Relaxed structures from a DFT study of Ag on Ge's site at the 90° Shockley partial in Ge (Fd-3m)

They can include metastable forms and reference structures, such as a clean host or a free molecule. Learned potentials proposed many of the starting structures, and made any amorphous part.

The defect in the dipole's cell (AgGe575, charge -1), relaxed in r2SCAN:
576
Lattice="19.6782 -19.7375 0.0104 21.9969 19.7375 -0.0297 0 0 16.0607" pbc="T T T"
Ge 22.769 -16.017 0.004
Ge 22.686 -13.558 0.005
Ge 18.028 -12.75 0.003
Ge 24.966 -12.691 0.005
Ge 11 -10.295 0.009
Ge 18.014 -10.28 0.004
Ge 24.95 -10.248 0.006
Ge 20.341 -9.455 0.006
Ge 20.386 -6.991 0.009
Ge 27.284 -6.99 0.004
Ge 15.737 -6.163 0.001
Ge 22.715 -6.161 0.008
Ge 29.592 -6.203 0.025
Ge 8.611 -6.138 0.003
Ge 15.846 -3.693 0.004
Ge 22.838 -3.701 0.011
Ge 3.82 -2.87 0.008
Ge 18.224 -2.886 0.007
Ge 25.174 -2.867 0.005
Ge 18.54 -0.435 0.014
Ge 25.464 -0.414 -0.003
Ge 1.106 0.416 0.007
Ge 20.877 0.412 0.001
Ge 21.156 2.865 0.01
Ge 28.146 2.86 0.018
Ge 14.355 3.013 0.018
Ge 23.499 3.703 0.013
Ge 16.661 3.751 0.007
Ge 16.721 6.185 0.007
Ge 23.607 6.165 0.005
Ge 30.606 6.151 0.041
Ge 32.972 6.935 -0.016
Ge 19.026 6.994 0.001
Ge 25.945 6.986 0.011
Ge 19.048 9.441 -0.003
Ge 12.157 9.453 -0.015
Ge 25.978 9.454 -0.002
Ge 14.465 10.224 0.024
Ge 21.348 10.278 -0.01
Ge 28.31 10.275 0.005
Ge 14.441 12.649 0.049
Ge 21.312 12.735 -0.02
Ge 28.285 12.751 -0.012
Ge 16.726 13.466 -0.015
Ge 23.614 13.567 -0.021
Ge 29.654 -3.76 0.058
Ge 31.963 -3.024 0.104
Ge 3.476 -0.409 0.067
Ge 7.943 0.451 0.066
Ge 30.534 3.67 0.077
Ge 13.928 0.635 0.278
Ge 32.372 -0.656 0.675
Ge 11.605 0.645 1.306
Ge 34.723 -0.628 1.686
Ge 11.037 2.997 1.841
Ge 12.201 -6.081 1.939
Ge 12.24 -3.576 1.873
Ge 39.294 0.404 1.913
Ge 8.711 7.068 1.938
Ge 17.008 -16.864 1.991
Ge 19.308 -16.023 2.005
Ge 19.216 -13.564 2.007
Ge 26.118 -13.525 1.997
Ge 14.486 -12.804 2.007
Ge 21.522 -12.736 2.009
Ge 14.496 -10.304 2.003
Ge 21.5 -10.277 2.01
Ge 28.378 -10.248 1.985
Ge 16.837 -9.468 2.015
Ge 30.694 -9.501 2.006
Ge 9.833 -9.429 2.021
Ge 23.805 -9.439 2.014
Ge 30.692 -7.083 2.017
Ge 16.882 -6.987 2.021
Ge 23.843 -6.987 2.018
Ge 9.845 -6.92 2.007
Ge 19.23 -6.174 2.02
Ge 26.154 -6.167 2.011
Ge 5.029 -3.677 2.021
Ge 19.347 -3.707 2.026
Ge 26.252 -3.713 2.023
Ge 35.214 -3.015 1.98
Ge 21.7 -2.878 2.019
Ge 7.353 -2.821 2.036
Ge 14.689 -2.82 1.99
Ge 21.958 -0.42 2.023
Ge 28.756 -0.436 2.039
Ge 17.505 0.409 2.046
Ge 24.313 0.42 2.002
Ge 4.251 2.89 2.005
Ge 17.723 2.864 2.018
Ge 24.635 2.873 2.027
Ge 34.133 3.517 1.982
Ge 20.043 3.694 2.02
Ge 27.013 3.682 2.041
Ge 6.498 3.77 1.976
Ge 13.268 3.891 2
Ge 34.138 6.045 1.982
Ge 20.147 6.151 2.009
Ge 27.108 6.158 2.023
Ge 13.296 6.296 2.012
Ge 15.611 7.012 2.017
Ge 22.463 6.993 2.011
Ge 15.617 9.435 2.024
Ge 22.499 9.455 2.001
Ge 29.492 9.463 2.024
Ge 17.908 10.257 2.008
Ge 24.817 10.288 2.002
Ge 17.871 12.697 2.002
Ge 24.792 12.755 1.991
Ge 20.149 13.552 1.986
Ge 27.111 13.594 1.993
Ge 20.046 16.006 1.969
Ge 22.321 16.85 1.972
Ge 21.966 19.308 1.957
Ge 32.982 -6.297 2.087
Ge 32.963 -3.872 2.136
Ge 28.562 -2.906 2.056
Ge 15.186 -0.39 2.088
Ge 4.654 0.439 2.074
Ge 31.665 2.759 2.1
Ge 29.463 6.97 2.06
Ge 7.072 -0.352 2.189
Ge 31.053 0.344 2.443
Ge 11.746 -0.358 3.612
Ge 35.75 0.348 3.775
Ge 11.136 -2.764 3.909
Ge 38.16 -0.442 3.897
Ge 9.879 3.854 3.861
Ge 9.867 6.277 3.922
Ge 20.49 -16.851 4.012
Ge 22.772 -16.011 4.021
Ge 15.714 -13.588 4.009
Ge 22.679 -13.56 4.018
Ge 18.035 -12.754 4.015
Ge 24.968 -12.728 4.015
Ge 11.002 -10.3 4.021
Ge 18.019 -10.286 4.017
Ge 24.938 -10.284 4.017
Ge 20.342 -9.463 4.019
Ge 27.232 -9.465 4.002
Ge 13.333 -9.429 4.003
Ge 20.385 -7 4.023
Ge 27.241 -7.037 4.018
Ge 13.356 -6.924 3.982
Ge 29.551 -6.305 4.019
Ge 22.706 -6.167 4.025
Ge 15.721 -6.134 4.027
Ge 8.682 -6.046 4.025
Ge 29.575 -3.897 4.04
Ge 36.331 -3.772 4.014
Ge 15.802 -3.652 4.037
Ge 22.818 -3.71 4.028
Ge 8.671 -3.526 4.018
Ge 3.794 -2.878 4.016
Ge 18.201 -2.871 4.038
Ge 25.14 -2.883 4.03
Ge 3.448 -0.417 4.014
Ge 25.348 -0.424 4.035
Ge 1.111 0.423 3.974
Ge 27.657 0.387 4.028
Ge 35.465 2.818 3.957
Ge 14.292 2.901 3.985
Ge 21.159 2.865 4.031
Ge 7.611 3.018 4.011
Ge 16.61 3.687 4.021
Ge 23.5 3.705 4.032
Ge 37.787 3.679 3.968
Ge 16.704 6.135 4.017
Ge 23.613 6.173 4.019
Ge 32.987 6.926 4.004
Ge 19.011 6.964 4.016
Ge 25.951 7.002 4.022
Ge 12.158 7.065 4.017
Ge 19.043 9.414 4.007
Ge 12.155 9.482 4.024
Ge 25.994 9.48 4.01
Ge 14.471 10.228 4.033
Ge 21.34 10.266 4.007
Ge 28.327 10.331 4.015
Ge 21.307 12.725 3.994
Ge 28.33 12.819 4.001
Ge 16.721 13.517 4.006
Ge 23.605 13.559 3.994
Ge 23.499 16.017 3.981
Ge 18.897 16.844 3.975
Ge 18.507 -0.418 4.103
Ge 14.043 0.44 4.07
Ge 20.874 0.411 4.067
Ge 28.15 2.824 4.064
Ge 30.595 3.582 4.146
Ge 30.629 6.092 4.078
Ge 14.455 12.65 4.058
Ge 31.808 -3.011 4.16
Ge 8.04 0.63 4.293
Ge 31.224 -0.662 4.718
Ge 10.352 0.638 5.338
Ge 28.935 -0.639 5.821
Ge 34.902 -0.455 5.899
Ge 39.337 0.409 5.907
Ge 10.913 2.979 5.87
Ge 16.999 -16.865 6.013
Ge 19.302 -16.03 6.022
Ge 19.213 -13.569 6.027
Ge 26.114 -13.509 6.038
Ge 14.543 -12.744 6.018
Ge 21.519 -12.743 6.029
Ge 14.525 -10.264 6.009
Ge 21.492 -10.285 6.031
Ge 28.385 -10.258 6.005
Ge 23.797 -9.457 6.026
Ge 30.686 -9.463 6.039
Ge 9.835 -9.435 6.03
Ge 16.86 -9.448 6.024
Ge 16.9 -6.979 6.024
Ge 23.827 -7.008 6.034
Ge 30.686 -7.042 6.049
Ge 9.845 -6.93 6.028
Ge 19.245 -6.169 6.031
Ge 26.133 -6.202 6.029
Ge 12.197 -6.088 6.007
Ge 26.201 -3.765 6.042
Ge 5.008 -3.694 6.018
Ge 19.362 -3.708 6.036
Ge 12.229 -3.586 5.985
Ge 28.505 -3.023 6.034
Ge 21.712 -2.876 6.042
Ge 35.175 -2.928 6
Ge 7.314 -2.816 6.012
Ge 4.252 2.902 6.02
Ge 17.706 2.86 6.038
Ge 24.635 2.878 6.042
Ge 13.226 3.735 6.001
Ge 20.036 3.685 6.036
Ge 27.003 3.695 6.049
Ge 34.298 3.659 6.009
Ge 6.505 3.793 6.039
Ge 20.143 6.146 6.027
Ge 34.221 6.139 6.004
Ge 13.262 6.18 6.009
Ge 27.104 6.167 6.031
Ge 8.725 7.046 5.958
Ge 15.578 6.957 6.018
Ge 22.462 6.984 6.027
Ge 29.453 6.992 6.043
Ge 15.606 9.389 6.022
Ge 22.496 9.447 6.016
Ge 29.489 9.476 6.018
Ge 17.899 10.232 6.008
Ge 24.813 10.279 6.016
Ge 17.877 12.676 5.993
Ge 24.784 12.745 6.003
Ge 20.151 13.551 5.996
Ge 27.1 13.581 6.005
Ge 20.063 16.01 5.983
Ge 22.338 16.854 5.988
Ge 22.023 19.32 5.958
Ge 32.99 -6.283 6.067
Ge 32.962 -3.859 6.115
Ge 14.646 -2.819 6.072
Ge 6.787 -0.38 6.119
Ge 22.003 -0.424 6.064
Ge 4.477 0.434 6.051
Ge 17.339 0.416 6.117
Ge 24.337 0.422 6.069
Ge 31.975 2.799 6.127
Ge 14.907 -0.352 6.213
Ge 32.629 0.379 6.377
Ge 10.22 -0.389 7.619
Ge 10.853 -2.8 7.914
Ge 38.335 -0.442 7.948
Ge 28.007 0.349 7.948
Ge 36.035 0.372 7.884
Ge 9.88 3.84 7.912
Ge 20.482 -16.853 8.036
Ge 22.767 -16.017 8.038
Ge 15.725 -13.568 8.033
Ge 22.685 -13.558 8.038
Ge 18.044 -12.738 8.038
Ge 24.966 -12.691 8.038
Ge 11.008 -10.289 8.039
Ge 18.023 -10.269 8.038
Ge 24.949 -10.248 8.038
Ge 13.346 -9.45 8.019
Ge 20.347 -9.449 8.04
Ge 27.252 -9.429 8.014
Ge 13.385 -6.962 7.999
Ge 20.391 -6.985 8.045
Ge 27.284 -6.987 8.036
Ge 15.743 -6.158 8.035
Ge 22.718 -6.159 8.046
Ge 8.611 -6.137 8.033
Ge 36.343 -3.815 7.971
Ge 8.526 -3.661 8.022
Ge 15.852 -3.69 8.04
Ge 3.821 -2.867 8.041
Ge 18.231 -2.883 8.047
Ge 25.573 -0.424 8.006
Ge 1.106 0.417 8.045
Ge 28.219 2.825 8.006
Ge 35.507 2.812 8.019
Ge 7.66 2.92 8.022
Ge 21.16 2.863 8.048
Ge 37.808 3.701 8.009
Ge 16.658 3.751 8.039
Ge 30.639 6.121 8.022
Ge 16.719 6.185 8.036
Ge 23.608 6.162 8.038
Ge 9.858 6.261 7.967
Ge 32.994 6.945 8.009
Ge 12.157 7.035 8.011
Ge 19.024 6.994 8.029
Ge 25.946 6.983 8.04
Ge 19.049 9.439 8.021
Ge 12.157 9.457 8.021
Ge 25.978 9.453 8.027
Ge 14.475 10.202 8.023
Ge 21.347 10.28 8.02
Ge 28.308 10.28 8.03
Ge 14.464 12.619 8.032
Ge 21.313 12.737 8.009
Ge 28.284 12.755 8.016
Ge 16.732 13.486 7.987
Ge 23.614 13.571 8.011
Ge 23.518 16.031 8.003
Ge 18.904 16.827 7.984
Ge 29.592 -6.189 8.058
Ge 22.838 -3.696 8.055
Ge 29.645 -3.743 8.073
Ge 25.174 -2.868 8.055
Ge 3.476 -0.406 8.102
Ge 18.554 -0.432 8.064
Ge 20.9 0.409 8.064
Ge 7.936 0.451 8.095
Ge 14.353 3.012 8.05
Ge 30.615 3.629 8.053
Ge 23.503 3.699 8.051
Ge 31.964 -3.011 8.169
Ge 13.924 0.634 8.31
Ge 32.482 -0.639 8.621
Ge 11.6 0.645 9.335
Ge 34.779 -0.68 9.683
Ge 12.238 -3.576 9.904
Ge 11.035 2.997 9.871
Ge 17.013 -16.861 10.044
Ge 19.312 -16.018 10.048
Ge 19.221 -13.559 10.045
Ge 26.117 -13.524 10.03
Ge 14.494 -12.793 10.039
Ge 21.527 -12.73 10.044
Ge 14.503 -10.296 10.035
Ge 21.507 -10.271 10.044
Ge 28.377 -10.247 10.018
Ge 16.843 -9.461 10.048
Ge 30.686 -9.489 10.04
Ge 9.836 -9.43 10.048
Ge 23.813 -9.43 10.048
Ge 9.845 -6.921 10.037
Ge 12.201 -6.081 9.97
Ge 26.173 -6.15 10.049
Ge 35.23 -3.069 9.988
Ge 14.687 -2.819 10.021
Ge 24.447 0.404 10.048
Ge 39.337 0.41 9.992
Ge 4.25 2.89 10.039
Ge 24.672 2.865 10.045
Ge 34.141 3.533 10.009
Ge 27.056 3.654 10.037
Ge 6.497 3.771 10.008
Ge 13.265 3.892 10.029
Ge 27.126 6.138 10.033
Ge 34.153 6.053 10.011
Ge 20.145 6.156 10.04
Ge 13.294 6.297 10.042
Ge 15.608 7.017 10.043
Ge 22.463 6.994 10.04
Ge 29.479 6.952 10.049
Ge 8.709 7.069 9.97
Ge 15.614 9.441 10.047
Ge 29.499 9.449 10.033
Ge 22.497 9.456 10.031
Ge 17.907 10.258 10.026
Ge 24.816 10.287 10.03
Ge 17.871 12.696 10.012
Ge 24.79 12.754 10.023
Ge 20.15 13.548 10.015
Ge 27.11 13.591 10.025
Ge 20.051 15.999 9.998
Ge 22.324 16.848 10.008
Ge 21.994 19.309 10.018
Ge 30.694 -7.068 10.054
Ge 16.889 -6.981 10.055
Ge 23.86 -6.976 10.052
Ge 33.013 -6.379 10.063
Ge 19.239 -6.168 10.056
Ge 33.006 -3.994 10.128
Ge 5.027 -3.679 10.055
Ge 19.36 -3.7 10.066
Ge 26.296 -3.693 10.061
Ge 21.719 -2.871 10.065
Ge 28.615 -2.881 10.1
Ge 7.351 -2.822 10.068
Ge 15.182 -0.389 10.12
Ge 22.044 -0.419 10.067
Ge 28.966 -0.43 10.073
Ge 4.652 0.439 10.11
Ge 17.5 0.415 10.08
Ge 31.7 2.76 10.085
Ge 17.72 2.871 10.052
Ge 20.042 3.699 10.051
Ge 7.07 -0.352 10.221
Ge 31.277 0.343 10.465
Ge 11.741 -0.358 11.64
Ge 35.685 0.296 11.825
Ge 11.133 -2.765 11.939
Ge 38.136 -0.464 11.937
Ge 9.879 3.852 11.891
Ge 15.7 -13.602 12.043
Ge 18.026 -12.759 12.05
Ge 24.976 -12.714 12.048
Ge 24.956 -10.264 12.05
Ge 13.332 -9.429 12.033
Ge 27.251 -9.433 12.034
Ge 13.356 -6.923 12.014
Ge 36.346 -3.825 12.023
Ge 8.669 -3.529 12.048
Ge 1.125 0.425 12.028
Ge 35.417 2.775 11.999
Ge 14.29 2.903 12.014
Ge 7.612 3.017 12.042
Ge 23.517 3.701 12.046
Ge 37.749 3.66 12.01
Ge 23.62 6.169 12.042
Ge 9.867 6.275 11.952
Ge 32.983 6.93 12.025
Ge 19.007 6.973 12.045
Ge 25.962 6.99 12.037
Ge 12.155 7.066 12.046
Ge 19.036 9.423 12.036
Ge 25.997 9.469 12.032
Ge 21.337 10.266 12.038
Ge 28.334 10.31 12.036
Ge 21.302 12.723 12.027
Ge 28.333 12.805 12.027
Ge 16.724 13.48 12.027
Ge 23.602 13.556 12.027
Ge 23.495 16.013 12.017
Ge 18.896 16.828 12.003
Ge 20.496 -16.848 12.051
Ge 22.778 -16.004 12.056
Ge 22.687 -13.551 12.051
Ge 11.004 -10.299 12.051
Ge 18.019 -10.289 12.05
Ge 20.346 -9.459 12.052
Ge 20.399 -6.995 12.056
Ge 27.291 -6.993 12.051
Ge 22.725 -6.155 12.059
Ge 29.595 -6.204 12.057
Ge 15.72 -6.133 12.058
Ge 8.681 -6.05 12.055
Ge 29.745 -3.772 12.067
Ge 15.802 -3.651 12.068
Ge 22.858 -3.696 12.067
Ge 3.791 -2.882 12.052
Ge 18.201 -2.868 12.068
Ge 25.196 -2.86 12.071
Ge 32.014 -2.927 12.066
Ge 3.456 -0.42 12.058
Ge 18.516 -0.416 12.125
Ge 25.534 -0.413 12.101
Ge 14.036 0.442 12.098
Ge 20.892 0.413 12.079
Ge 27.922 0.394 12.119
Ge 21.17 2.868 12.054
Ge 28.185 2.854 12.084
Ge 30.586 3.634 12.113
Ge 16.606 3.7 12.053
Ge 30.627 6.12 12.083
Ge 16.698 6.151 12.051
Ge 12.152 9.483 12.052
Ge 14.472 10.221 12.065
Ge 14.451 12.635 12.087
Ge 8.042 0.629 12.325
Ag 32.634 -0.489 12.415
Ge 10.353 0.638 13.37
Ge 34.706 -0.648 13.886
Ge 39.304 0.396 13.94
Ge 10.914 2.979 13.9
Ge 16.986 -16.874 14.04
Ge 14.5 -12.783 14.048
Ge 14.505 -10.291 14.038
Ge 28.385 -10.26 14.033
Ge 12.194 -6.09 14.037
Ge 5.009 -3.703 14.048
Ge 12.226 -3.587 14.014
Ge 35.209 -3.042 14.035
Ge 7.314 -2.819 14.044
Ge 34.182 3.574 14.037
Ge 13.227 3.736 14.031
Ge 34.163 6.081 14.033
Ge 13.263 6.181 14.038
Ge 8.726 7.045 13.987
Ge 22.496 9.446 14.044
Ge 17.896 10.231 14.046
Ge 24.817 10.271 14.042
Ge 17.868 12.671 14.034
Ge 24.785 12.738 14.032
Ge 20.143 13.545 14.032
Ge 27.102 13.57 14.034
Ge 20.049 16.003 14.019
Ge 22.327 16.85 14.023
Ge 22.005 19.314 13.995
Ge 19.294 -16.031 14.053
Ge 19.212 -13.568 14.057
Ge 26.116 -13.509 14.068
Ge 21.522 -12.735 14.059
Ge 21.505 -10.273 14.061
Ge 16.845 -9.465 14.053
Ge 30.681 -9.463 14.065
Ge 9.832 -9.438 14.06
Ge 23.814 -9.432 14.056
Ge 16.892 -6.99 14.053
Ge 23.866 -6.974 14.064
Ge 30.688 -7.044 14.073
Ge 9.843 -6.933 14.059
Ge 32.991 -6.308 14.116
Ge 19.24 -6.175 14.058
Ge 26.183 -6.142 14.058
Ge 32.964 -3.901 14.089
Ge 19.362 -3.712 14.06
Ge 26.321 -3.684 14.071
Ge 21.714 -2.875 14.063
Ge 28.668 -2.894 14.073
Ge 14.642 -2.818 14.1
Ge 29.156 -0.458 14.124
Ge 22.014 -0.422 14.072
Ge 4.489 0.435 14.087
Ge 17.332 0.42 14.133
Ge 24.353 0.426 14.062
Ge 4.258 2.902 14.051
Ge 17.707 2.864 14.063
Ge 24.639 2.881 14.066
Ge 20.039 3.69 14.057
Ge 27.004 3.704 14.068
Ge 6.509 3.794 14.069
Ge 20.143 6.151 14.053
Ge 27.102 6.172 14.06
Ge 15.574 6.971 14.06
Ge 22.466 6.983 14.051
Ge 29.454 6.983 14.075
Ge 15.596 9.408 14.071
Ge 29.488 9.468 14.053
Ge 6.794 -0.382 14.154
Ge 14.902 -0.351 14.236
Ge 31.767 2.838 14.172
Ge 31.645 0.394 14.545
Ge 10.225 -0.39 15.651
Ge 35.855 0.343 15.834
Ge 10.854 -2.801 15.944
Ge 38.217 -0.456 15.941
Ge 9.883 3.84 15.942
Ge 13.338 -9.458 16.049
Ge 27.251 -9.431 16.041
Ge 13.38 -6.968 16.027
Ge 36.331 -3.845 16.04
Ge 27.84 0.4 16.023
Ge 35.452 2.794 16.023
Ge 37.772 3.679 16.027
Ge 9.86 6.261 15.996
Ge 12.159 7.032 16.04
Ge 23.516 16.027 16.032
Ge 18.881 16.824 16.019
Ge 20.485 -16.855 16.06
Ge 15.703 -13.586 16.058
Ge 8.528 -3.663 16.052
Ge 7.664 2.919 16.052
